PET-MAD-S 1.6 (machine-learned potential) predicts that cubic SnHf3 (space group Pm-3n) has a compression modulus of 103 GPa.
r²SCAN gives CuNbO3 (space group P21/c) (+1.6% biaxial strain in the (100) plane, other dimensions held) a mean distance to the closest neighbouring atom of 1.926 Å, a smallest first-neighbour distance of niobium of 1.880 Å and a longest Nb bond length in the first coordination shell of 2.247 Å.